DFT results

- Li2HfTeO6 (R3, no. 146): PBEsol E_f -2.2 eV per atom
- calcium hafnium titanium oxide Ca3HfTi2O9 (P-3m1, no. 164): r2SCAN E_f -3.5 eV per atom
- HgBe3S2Se2 (P3m1, no. 156): SevenNet-0 (machine-learned potential) E_f -0.6 eV per atom
- tin zinc selenide SnZnSe2 (R-3m, no. 166): PBE E_f -0.4 eV per atom
- zirconium tungsten nitride ZrWN (P3m1, no. 156): PBE E_f -0.6 eV per atom
- LaSbFe2O6 (R32, no. 155): PBEsol E_f -1.8 eV per atom
- lanthanum vanadium osmium boride La2VOs2B2 (C2/c, no. 15): PBE E_f -0.2 eV per atom
- SnPb3Se2Te2 (Pm, no. 6): LDA (remark: doubtful: it includes the strain energy of another functional's geometry) E_f -0.4 eV per atom
- SnGe4S5 (R3m): PET-OMat-S (machine-learned potential) E_f -0.3 eV per atom
- SnGe2SiS5 (Cm, no. 8): RPBE (remark: doubtful: it includes the strain energy of another functional's geometry) E_f -0.2 eV per atom
- CSi3 (C2, no. 5): r2SCAN E_f 0.4 eV per atom
- ScHg2Se3F (P-6m2): PBE (remark: doubtful: it includes the strain energy of another functional's geometry) E_f -1.0 eV per atom
- intermetallic Pd4AuCuSn2 (Amm2, no. 38): LDA E_f -0.3 eV per atom
- hafnium scandium nitride Hf3ScN4 (Pm-3m, no. 221): PBEsol E_f -2.0 eV per atom
- sodium lithium sulfide NaLiS2 (P63/mmc, no. 194): PBEsol E_f -0.9 eV per atom
- sodium strontium manganese arsenide NaSr2MnAs3 (Cm, no. 8): PBE E_f -0.7 eV per atom
- Co7P5Sb2 (Cmc21, no. 36): PBE E_f -0.4 eV per atom
- Ge3SSeTe (Cm): revTPSS (remark: doubtful: it includes the strain energy of another functional's geometry) E_f -0.2 eV per atom
- NaLiB2Cl8 (Amm2, no. 38): PBE (remark: doubtful: it includes the strain energy of another functional's geometry) E_f -1.4 eV per atom
- Ga7AlSb3As5 (Cm, no. 8): PBEsol E_f -0.2 eV per atom
- LuYO2F2 (R3m, no. 160): r2SCAN (remark: doubtful: it includes the strain energy of another functional's geometry) E_f -4.2 eV per atom
- yttrium indium nitride Y2In3N5 (I4/mmm, no. 139): PET-OMat-S (machine-learned potential) E_f -0.6 eV per atom
- MoSeTe (P-6m2, no. 187), P-6m2 order with 7% unlike pairs: LDA (remark: doubtful: it includes the strain energy of another functional's geometry) E_f -0.5 eV per atom
- lanthanum indium nickel oxide LaInNi2O6 (R3, no. 146): PBEsol E_f -1.7 eV per atom